First-principles data

[PET-OMat-S (machine-learned potential)] tin monoxide (SnO), 2D sheet: lowest optical phonon at the zone centre (negative if imaginary) = 103.8 cm⁻¹
[PET-OMat-S+D3(BJ) (machine-learned potential)] Al3SbAs2 (space group P3m1): lowest optical phonon at the zone centre (negative if imaginary) = 49.70 cm⁻¹
[DFT-PBEsol] SrAgSF (space group P4/nmm), -1.2% uniaxial strain along [001]: lowest optical phonon at the zone centre (negative if imaginary) = 40.71 cm⁻¹
[PET-OMat-S (machine-learned potential)] L10 NiCu (space group P4/mmm), -2.4% biaxial strain in the (001) plane, other dimensions held: lowest optical phonon at the zone centre (negative if imaginary) = 209.6 cm⁻¹
[PBE+D3(BJ)] HfSSe (space group P3m1), +4.5% shear strain between [1-100] and [0001]: lowest optical phonon at the zone centre (negative if imaginary) = 109.2 cm⁻¹
[DFT (r2SCAN)] Sc2Se2Te, 2D sheet: lowest optical phonon at the zone centre (negative if imaginary) = 59.13 cm⁻¹
[PET-OMat-S (machine-learned potential)] Nb2WMoO8 (space group C2/m) (remark: doubtful: it relaxed to a cell whose proportions differ from the given one's by over 8%): lowest optical phonon at the zone centre (negative if imaginary) = -109.5 cm⁻¹
[DFT-PBEsol] α-diplatinum silicide, +2.4% biaxial strain in the (110) plane: lowest optical phonon at the zone centre (negative if imaginary) = 121.2 cm⁻¹
[PET-OMat-S (machine-learned potential)] Ti2IrCu (space group P4/mmm): lowest optical phonon at the zone centre (negative if imaginary) = 98.94 cm⁻¹
[PET-OMAD-S (machine-learned potential)] tetragonal zinc fluoride, +2.4% biaxial strain in the (001) plane: lowest optical phonon at the zone centre (negative if imaginary) = 58.61 cm⁻¹
[DFT-PBEsol] HfCo2 (space group Fd-3m), on the lattice of TiCo2: lowest optical phonon at the zone centre (negative if imaginary) = 120.5 cm⁻¹
[PET-OMat-S (machine-learned potential)] Fe2CoNi (space group P2/m): lowest optical phonon at the zone centre (negative if imaginary) = 78.53 cm⁻¹
[PET-OMat-S+D3(BJ) (machine-learned potential)] anatase (titanium dioxide): lowest optical phonon at the zone centre (negative if imaginary) = 114.9 cm⁻¹
[PET-OMAD-S (machine-learned potential)] BiSbSeTe2 (space group Imm2): lowest optical phonon at the zone centre (negative if imaginary) = -41.69 cm⁻¹
[DFT-PBEsol] ZnSnO3 (space group R32): lowest optical phonon at the zone centre (negative if imaginary) = 99.05 cm⁻¹
[PBE+D3(BJ)] ZnSnN2 (space group R-3m): lowest optical phonon at the zone centre (negative if imaginary) = 97.03 cm⁻¹